Computed values

HCl* → Cl* + H* on Si-terminated NbSi2(10-12) with 9.1 Cl/nm² preadsorbed (in-plane cell area 1.53 nm²) was studied in RPBE//rev-vdW-DF2 (remark: the layer has a lower arrangement that the search missed; the surface itself rearranges; counts from the reactant's rearranged layer; the search may have missed a lower arrangement of the layer; may include a further rebuilding of the surface), where its transition-state level on the energy profile, with the gas-phase reactant as zero equals 1.46 eV.

Within optB86b-vdW on r²SCAN geometries, Sn_i in trigonal Ta2C in P-3m1, #164 (remark: not checked against measurements) is found to have an E_sol(Sn) vs. bulk Sn of 8.36 eV.

Within DFT (r2SCAN), cubic RuSi in Pm-3m, #221 (under uniaxial compression along [100], all other stress components relaxed) (remark: past the first instability in r2SCAN) is found to have a relative volume change at 12% compressive strain of -6.2 %, a relative volume change at 14% compressive strain of -6.7 %, a relative volume change at 16% compressive strain of -5.8 %, a relative volume change at 17% compressive strain of -4.8 % and a relative volume change at 18% compressive strain of -3.6 %.

AlSb:Ge (F-43m, N_Ge = 2.7×10²⁰ cm⁻³, 1.56% of Al sites) (neutral dopants in a periodic supercell, lattice constants fixed at the undoped r2SCAN+rVV10 values, without SOC) was studied in LAK on r²SCAN geometries (remark: not checked against measurements), where its position of the L conduction-band minimum relative to E_c before doping equals 0.216 eV, its doping-induced shift of the L valley relative to the conduction band edge equals -0.004 eV, its energy of the zone-centre electron valley measured from the conduction-band edge, without doping equals 0.706 eV and its change in Γ-valley energy upon doping, measured from the conduction band edge equals -0.019 eV.

Within ωB97X-D3(BJ), an intermediate in the gas-phase exchange of ligands between WBr5 and Al(CH3)2Cl to give WBr4Cl and Al(CH3)2Br (doublet (S = 1/2), with the breaking bond not yet broken and the forming bond already formed) is found to have a r_W–Br (bond cleaved in the reaction) of 2.64 Å, a Mayer bond order of the W–Br bond broken in the reaction of 0.60, a r_Al–Cl (bond cleaved in the reaction) of 2.30 Å, a Mayer bond order of the Al–Cl bond broken in the reaction of 0.61, a tungsten–chlorine distance for the bond that the reaction forms of 2.51 Å and a MBO(W–Cl) for the bond formed during the reaction of 0.57.

Within LAK on r²SCAN geometries, an O atom (bonded to 2 In, 1 Ga and 1 Zn at 1.86 to 2.44 Å) in amorphous In-Ga-Zn oxide (In:Ga:Zn = 1:1:2) (defect-free, quenched sample 7) (remark: such values missed their lab check; a learned potential made the glass; the sign means little, as η is near 1) is found to have a ¹⁷O quadrupolar coupling constant C_Q of 2.48 MHz.

Co on Au's site in AuAl2 in Fm-3m was studied in DFT (r2SCAN) (remark: not checked against measurements), where its Co impurity formation energy, referenced to bulk Co and bulk Au equals 0.64 eV.

A Zn atom (bonded to 4 O; 3.10 Å from the defect) at an O vacancy holding one H (charge -1; as H on metal; the missing O was bonded to 2 In and 2 Zn; nearest metals Zn at 2.0 Å, In at 2.0 Å, Zn at 2.2 Å, In at 2.4 Å and Zn at 3.1 Å) in In-Ga-Zn oxide (amorphous, 5:1:6 metal atomic ratio) was studied in DFT (r2SCAN) (remark: such values missed their lab check; a learned potential made the glass; it may ionize in a larger cell; metals trap two of the electrons, and in HSE06 such forms are almost never as stable as charge +1), where its C_Q(⁶⁷Zn) equals 11.1 MHz and its asymmetry η_Q of the quadrupole coupling tensor equals 0.27.

The recoil ejection of O from the surface of bare amorphous InGaZnO4 (surface-normal outward recoil, O with 1 O-Zn / 2 O-Ga bonds to the surface, 0.90 Å below the topmost atom, lateral cell 1.16 nm², 0 K) was studied in r²SCAN molecular dynamics (remark: not checked against measurements; a learned potential made the glass; from the kinematics of one elastic head-on hit from behind, so not a sputtering threshold), where its He ion energy required to give the threshold recoil in a head-on elastic collision equals 12.2 eV, its Ne ion energy required to give the threshold recoil in a head-on elastic collision equals 7.91 eV, its Ar ion energy required to give the threshold recoil in a head-on elastic collision equals 9.56 eV, its Kr ion energy required to give the threshold recoil in a head-on elastic collision equals 14.5 eV, its Xe ion energy required to give the threshold recoil in a head-on elastic collision equals 20.2 eV and its minimum electron kinetic energy needed to reach the recoil threshold equals 54.1 keV.

Within r²SCAN molecular dynamics, the recoil ejection of Si from the surface of bare Si(111), with adatoms and rest atoms (2×2) (1.54 nm² cell at 0 K, one run after an energy transfer of 6.834 eV knocks the outermost Si outward along the normal, initially 4 Si–Si bonds to the surface) is found to have a height gained by the silicon atom after 8.04 fs of 0.54 Å, a height gained by the silicon atom after 17.19 fs of 1.07 Å, a height gained by the silicon atom after 26.39 fs of 1.51 Å, a height gained by the silicon atom after 40.66 fs of 2.04 Å, a height gained by the silicon atom after 59.53 fs of 2.56 Å and a height gained by the silicon atom after 82.85 fs of 3.07 Å.

The band of the C-C stretch of CH bonded to two C and Ir (mixed with the scissor of CH2 bonded to two C; bend of CH bonded to two C and Ir; one mode per cell) at the reacting site after the step O-H* + Ir(MeCp)(chd) → O-Ir(chd)* + MeCpH (chd = 1,3-cyclohexadiene) on alpha-cristobalite SiO2 (101) surface carrying 4.9 × 10¹⁴ single silanols/cm² (in-plane cell area of 1.6 nm²) was studied in r²SCAN+rVV10 (remark: the product may have lower forms), where its average interatomic distance in the bonds that stretch equals 1.422 Å, its Cartesian interatomic force constant along the bond equals 30.2 eV/Å² and its weight of the assigned motion in the band equals 49 %.

S-covered Ru(10-10) at a coverage of 2.2 S atoms/nm², starting from the clean surface (surface area of 0.92 nm² per cell) was studied in r²SCAN+rVV10 (remark: from a provisional projection; r2SCAN+rVV10's magnetism here may be an artefact), where its mean ICOHP for S-Ru pairs where the added S binds to 4 Ru equals -2.61 eV and its ICOBI bond index of the S–Ru bonds, averaged over added S with Ru coordination number 4 equals 0.42.

O on C's site near the interface of nitrided SiO2 on the polar faces of 4H-SiC (nitrided SiO2/4H-SiC interface 1 (Si face, (0001)), 0.9 Å into the 4H-SiC) was studied in TASK (remark: one site in one model; the same calculation in HSE06 missed its lab check), where its E(+2/+1) − E_V in terms of the 4H-SiC valence band edge equals 1.65 eV and its E(+1/0) − E_V in terms of the 4H-SiC valence band edge equals 1.82 eV.

Within RPBE on rescaled r²SCAN geometries, the Ru-F pair (Ru on Mo's site and F off-centre on a vacant Mo site) in Mo in Im-3m (108-site supercell, 2.66 Å apart, on lattice sites 2.73 Å apart, sharing 1 host neighbour, F beside 4 Mo) (remark: the same calculation in r2SCAN missed its lab check on indium's pairs in Cu and Ag; may include binding to the vacancy beside F) is found to have a binding energy (positive for attraction) of 0.337 eV.

Ag on Zn's site next to Li on Zn's site in wurtzite ZnO in P63mc (charge 0, spin 1, about Cs symmetry, nucleus: Zn with 4 O at 1.96 to 1.98 Å, 3.28 Å from the atom with the most spin, mean of 2 alike) was studied in PBEsol on HSE06 geometries, where its quadrupole coupling constant of ⁶⁷Zn equals 3.98 MHz and its Voronoi spin population of the atom equals 0.013 electrons.

Within HSE06 on r²SCAN geometries, an O atom (of a hydroxyl; neighbours Zn at 2.01 Å (which has 4 O), Zn at 2.04 Å (4 O), Zn at 2.05 Å (4 O); H at 0.969 Å; 0.97 Å from the defect) at interstitial H (charge +1; as a hydroxyl; nearest metals Zn at 2.4 Å, Zn at 2.5 Å, Zn at 2.6 Å, Zn at 3.2 Å and Zn at 3.2 Å) in a-GaZnO (Ga:Zn = 1:2) (remark: such values missed their lab check; a learned potential made the glass) is found to have a ¹⁷O quadrupolar coupling constant C_Q of -6.28 MHz and an asymmetry η_Q of the quadrupole coupling tensor of 0.47.